Calculated properties

Compound & Space group & Method & Result \\
\hline
Bi2NiF8 & C2/m & hybrid DFT (HSE06) & calculated band gap 5.47 eV \\
PrRhC2 & Amm2 & DFT (r2SCAN) & plasma frequency 2.35 eV; rms Fermi velocity 4.13 ×10⁵ m/s; resistivity times mean free path 38.3 ×10⁻¹⁶ Ω m²; lowest plasma frequency 2.14 eV; highest plasma frequency 2.56 eV; resistivity times mean free path along best axis 31.1 ×10⁻¹⁶ Ω m² \\